DFT results

binary-encounter-Bethe (BEB) theory on Hartree-Fock orbitals with an ωB97M-V threshold run on gaseous RuF(OH), name: fluoro(hydroxo)ruthenium (remark: not checked against measurements; Hartree-Fock's electronic state may differ from DFT's) finished: electron-impact total ionization cross section (TICS) at 10 eV = 0.0105 Å², electron-impact total ionization cross section (TICS) at 12 eV = 0.111 Å², electron-impact total ionization cross section (TICS) at 15 eV = 0.559 Å², electron-impact total ionization cross section (TICS) at 20 eV = 1.91 Å², electron-impact total ionization cross section (TICS) at 30 eV = 4.16 Å², electron-impact total ionization cross section (TICS) at 50 eV = 6.27 Å²
r2SCAN meta-GGA run on a-InGaZnO4, O atom (bonded to 1 In and 2 Zn; 3.72 Å from the defect) at an O vacancy holding two H (charge 0; as two H on metals; the missing O was bonded to 2 In, 1 Ga and 1 Zn; nearest metals In at 2.1 Å, Zn at 2.2 Å, Ga at 2.3 Å, In at 2.6 Å and Zn at 3.0 Å) (remark: not checked against measurements; a learned potential made the glass; with the core hole its sign may differ) finished: O 1s XPS binding energy shift (initial-state approximation) referenced to the mean of all O sites in the defect-free film = -0.68 eV, O 1s binding energy shift without final-state effects, relative to the same atom in the absence of the defect = -0.02 eV
r2SCAN meta-GGA run on amorphous mixed oxide of indium, gallium and zinc in the atomic proportions 2:1:1, In atom (bonded to 5 O; 2.21 Å from the defect) at an O vacancy (charge +2; the missing O was bonded to 2 In and 1 Zn; nearest metals In at 2.2 Å, Zn at 2.4 Å, In at 2.4 Å, In at 3.1 Å and Zn at 3.2 Å) (remark: not checked against measurements; a learned potential made the glass; without the cell's charged background, about 0.2 eV higher per unit of positive charge; with the core hole its sign may differ) finished: In 1s XPS binding energy shift (initial-state approximation) referenced to the mean of all In sites in the defect-free film = 0.26 eV, In 1s binding energy shift without final-state effects, relative to the same atom in the absence of the defect = 0.26 eV
r2SCAN meta-GGA run on C at the Σ3 (110) twist grain boundary in bcc Mo, interstitial, 1.19 solute atoms per nm² finished: closest C-Mo approach = 2.04 Å, carbon solute charge by Bader partitioning = -1.56 e, segregation-induced normal expansion of the grain boundary, relative to the undecorated boundary = 0.06 Å
r²SCAN with HSE06 band edges run on cubic yttrium oxide in #206, La_Y, at the 8a Wyckoff position, CN = 6 (O), d_avg = 2.28 Å, Δμ_i = 0 for all exchanged species, referenced to the pure elements (remark: not checked against measurements) finished: defect formation energy at mid-gap = 0.80 eV, favored charge state for the Fermi level at the gap center = 0.00 e
HSE06 hybrid DFT run on magnesium oxide, Sn_Mg (remark: a further charge may be stable) finished: maximum stable charge state = 2 e, lowest stable net charge = 0.00 e
PBEsol ΔSCF on r²SCAN+rVV10 geometries run on clean W(110) surface, C atom (in C10H9ClHf; bonded to H, 2 C and Hf, and to W of the surface; one of 2 alike) of reacted HfCp2Cl2 (split into C10H9ClHf (on W), H (on W) and Cl (on W)), surface coverage 0.88 nm⁻² (remark: its lab check passed, but had no case like this; other products may be lower) finished: C 1s XPS peak position on a Fermi-referenced binding-energy scale calibrated with one measured line = 284.82 eV
ωB97M-V//r²SCAN+rVV10 run on PCl3 adsorbed on hydroxylated anatase TiO2(001) with 4.7 × 10¹⁴ terminal OH per cm², molecular adsorption, coverage 0.78 nm⁻² (remark: not checked against measurements; the real surface's reconstruction is left out) finished: energy of adsorption, negative when adsorption is favorable = -0.58 eV
DFT-LDA run on In-doped wurtzite Al0.67Sc0.33N with In on 2.08% of cation sites, no applied stress, one SQS realization with cell contents Al31Sc16InN48 finished: static relative permittivity ε_r normal to c at constant strain = 9.87, ε_33^S (static) = 13.74
rev-vdW-DF2 run on CH2CHCHCCHCH* on Cu(111) finished: Bader net charge Q_ads = -0.88 e, adsorption-induced work function shift Δφ for a surface area of 0.9 nm² per adsorbate = -0.79 eV, highest adsorbate normal-mode frequency (harmonic approximation) = 3109 cm-1
ωB97M-V/SMD//B3LYP-D4 with 12 explicit outer waters run on aqueous [FeCl5(H2O)]²⁻ ion, high-spin octahedral, S = 5/2 finished: net IAO charge on the outer-sphere waters = -0.28 e
HISS run on unbroken, regular Si-O bond in the vicinity of the a-SiO2-on-a-InGaZnO4 interface (model no. 2), 2.1 Å into the amorphous SiO2 from interface 1, total charge 0, reaction: Si-O + HF → Si-F + H-O (remark: one path at one site in one model; may include a change elsewhere in the stack; not checked against measurements) finished: initial-state energy on the reaction path, measured from the bare neutral site and isolated HF = 0.03 eV, transition-state energy, E_TS, with the bare neutral site and HF in the gas phase as the energy zero = 2.00 eV, final-state energy on the reaction path, measured from the unreacted neutral site and isolated HF = 1.17 eV
HSE06 hybrid DFT run on Si vacancy near the interface of SiO2 on the (0001) and (000-1) faces of 4H-SiC, SiC side of interface 2 between C-face 4H-SiC(000-1) and SiO2, depth 3.8 Å, site with bonds to 4 C (remark: one site in one model; the defect moves or rebonds away from this site; this method missed its lab check) finished: isotropic C-13 hyperfine coupling of the atom with the largest spin density, charge state 0 = 62.3 MHz
HISS run on interstitial O2 in a-InGaZnO with In:Ga:Zn = 5:1:6, at a site beside a void where it rests at charge 0 as a triplet O2 molecule, with O bonded to Zn at 2.41 Å, and O bonded to Zn at 2.44 Å, Zn at 2.47 Å, Fermi level at the conduction band minimum, against O2 gas (remark: a learned potential made the glass; not checked against measurements, and a related check on crystals missed; without dispersion; one site in one model) finished: E_f (q = 0) = 1.28 eV, E_f (q = -1) = 0.15 eV, E_f (q = -2) = -0.20 eV
rev-vdW-DF2 run on SiCl4 on F-capped TiN(111), one full F layer on the next layer's N sites, molecular adsorption, coverage 1.08 nm⁻² (remark: not checked against measurements; an idealized termination) finished: energy of adsorption, negative when adsorption is favorable = -0.32 eV
r2SCAN meta-GGA run on amorphous mixed oxide of indium, gallium and zinc in the atomic proportions 3:1:2, Ga atom (bonded to 4 O; 3.89 Å from the defect) (the higher in coupling of 2 such) at an O vacancy holding two H (charge 0; as two H on metals; the missing O was bonded to 4 In; nearest metals In at 1.9 Å, In at 2.2 Å, In at 2.4 Å, In at 2.4 Å and Ga at 3.4 Å) (remark: such values missed their lab check; a learned potential made the glass) finished: C_Q (e²qQ/h) of ⁷¹Ga = 21.0 MHz, asymmetry parameter of the nuclear quadrupole interaction = 0.86